Within r2SCAN+rVV10, the band of the skeletal bend at N bonded to two C and two Ir (mixed with the rock of CH3 bonded to N; the highest in wavenumber of 3 such; one mode per cell) at the reacting site before the step SiMe3* → SiMe2* + Me* (earlier: SiMe3(NMe2) dissociates at its bond to NMe2) on bare iridium (111) substrate (supercell cross-section 1.0 nm²) (remark: such values missed their lab check in r2SCAN+rVV10) is found to have a harmonic wavenumber of 536 cm-1 and a harmonic wavenumber with D in place of H of 455 cm-1.
The reaction CH3* + H* → CH4(g) (recombinative desorption) at facing atoms of two dimer rows (Si-CH3 and Si-H) on (001)-oriented Si with an otherwise H-saturated 2×1 surface reconstruction (slab area 2.36 nm² per cell) was studied in transition-state theory on rev-vdW-DF2//r2SCAN+rVV10 (remark: r2SCAN+rVV10 missed its lab check on barriers), where its log10 of the rate constant of crossing the barrier in s⁻¹ (400 °C) equals -6.8, its log10 of the rate constant of crossing the barrier in s⁻¹ (600 °C) equals -2.3, its log10 of the rate constant of crossing the barrier in s⁻¹ (800 °C) equals 0.5 and its log10 of the rate constant of crossing the barrier in s⁻¹ (1000 °C) equals 2.4.
NO on Ge(100)-(2×1) with each dimer atom capped by a single H (adsorbed without dissociation, 0.78/nm²) was studied in r2SCAN+rVV10 (remark: at best metastable, as a reacted form is lower in r2SCAN+rVV10), where its deformation energy of the surface equals 0.00 eV, its deformation energy of the adsorbate equals 0.00 eV, its interaction energy of the deformed adsorbate and surface equals -0.23 eV, its nonlocal dispersion term of the adsorption energy equals -0.13 eV, its zero-point energy change on adsorption equals 0.02 eV and its highest harmonic wavenumber of the adsorbate equals 1854 cm-1.
Within HSE06//r2SCAN+rVV10, an isolated Pb adatom on single-layer WSe$_{2}$ (remark: the same calculation in r2SCAN+rVV10 missed its lab check on barriers) is found to have a hopping diffusion barrier in the easiest direction of 0.259 eV.
Within r²SCAN, the recoil ejection of CuO from the surface of (111) surface of copper, initially bare, with 1.5 oxygen atoms added per square nanometer (kick along the outward normal to the group CuO as a whole with ligands that it shared with its neighbours, which has 9 Cu-Cu and 2 O-Cu bonds to the surface and whose Cu lies 1.09 Å below the highest atom, 0.66 nm² cell at 0 K) (remark: this method missed its lab check on differences between elements' cohesive energies) is found to have a frozen-atom removal energy (to take neutral CuO far away with every atom frozen) of 6.33 eV.
heavily vanadium-doped 3C-SiC (F-43m, doping concentration 3.0×10²¹ cm⁻³, 6.25% Si-site substitution) (neutral dopants in a periodic supercell, lattice constants fixed at the undoped r2SCAN values, -42m site symmetry, without SOC) was studied in LAK on r2SCAN geometries (remark: not checked against measurements; another form is close in energy, and other methods may prefer it), where its theoretical mean energy of the majority-spin V d level in the gap (above the valence band edge) equals 1.38 eV, its theoretical bottom of the majority-spin V d level in the gap (above the valence band edge) equals 1.28 eV, its theoretical top of the majority-spin V d level in the gap (above the valence band edge) equals 1.47 eV, its filling of the majority-spin V d level in the gap equals 100 % and its share on V of the majority-spin V d level in the gap equals 82 %.
H$_{i}$–C$_{i}$ in diamond (C) (charge 0, Cs symmetry, local vibrational mode: the 4th highest of 7, a bend or wag of H across its bond to C) was studied in r²SCAN, where its share of the mode's kinetic energy (on the defect's H) equals 0.88, its share of the mode's kinetic energy (on a C 1.44 Å from the defect's C) equals 0.04, its share of the mode's kinetic energy (on a C 1.43 Å from the defect's C) equals 0.03 and its angle of the motion from a ⟨110⟩ direction (for the defect's H) equals 5 degrees.
Within HSE06, Al on Sn's site next to Al on Sn's site in rutile SnO2 [P42/mnm] (in its lowest form at each charge) (remark: the pair may not be bound; not checked against measurements) is found to have a lowest principal value of the elastic dipole (positive if it expands the crystal) (charge -2, Fermi level at the valence band top) of -26.3 eV, a middle principal value of the elastic dipole (positive if it expands the crystal) (charge -2, Fermi level at the valence band top) of -16.7 eV and a highest principal value of the elastic dipole (positive if it expands the crystal) (charge -2, Fermi level at the valence band top) of -15.7 eV.
Within a mean-field microkinetic model on optB88-vdW//rev-vdW-DF2 (worse than guessing on published processes), the MoI$_{4}$/SiH$_{2}$I$_{2}$ thermal ALD process for MoSi$_{2}$ on Si-terminated hexagonal MoSi$_{2}$(10$\bar{1}$1) (doses: 10 Pa for 2 s then 100 Pa for 10 s, with 5 s purges) (remark: this model missed its lab check; growth from the precursor alone may be false; saturation is unsure, as dense layers rebuild the surface; unlimited, CVD-like growth from an endless supply of gas, off the film's composition, with solid MoI2 favoured; the amount may depend on the film's assumed reach) is found to have a net Mo growth per cycle (200 °C) of 15 atoms/nm² and a net Si growth per cycle (200 °C) of 10 atoms/nm².
Within r²SCAN, He$_{i}$ in TaC [Fm$\bar{3}$m] (ground-state configuration, He adjacent to 4 C and 4 Ta) is found to have a Bader charge of He of -0.16 e and a Bader volume of He of 3.1 Å³.
Within RPBE, a single titanium adatom at the B-type step edge, with its triangular microfacet, on ruthenium (0001) (remark: the same calculation in r2SCAN+rVV10 missed its lab check on metal adatoms) is found to have an adsorption energy at the step's foot, from the free atom (negative if bound) of -5.885 eV.
Within PBEsol ΔSCF on HSE06 geometries, an N atom (bonded to 3 Si at 1.71 to 1.80 Å; 0.0 Å from the defect's centre; 3.2 Å into the amorphous Si3N4 from the interface at the Ga face (0001) of GaN) at an N dangling bond (backed by two Si) (charge -1; 3.2 Å into the amorphous Si3N4 from the interface at the Ga face (0001) of GaN) in a stack of Si$_{3}$N$_{4}$ on polar GaN surfaces (remark: atoms' shifts narrowly missed their lab check; one small model of the interface; the defect has rebonded away from its first site; includes this model's interface dipole) is found to have a core-level N 1s binding-energy shift (relative to the mean line inside the GaN without the defect) of -0.70 eV, an initial-state part of the N 1s shift (relative to the mean line inside the GaN without the defect) of -1.56 eV and a final-state (screening) part of the N 1s shift (relative to the mean line inside the GaN without the defect) of 0.86 eV.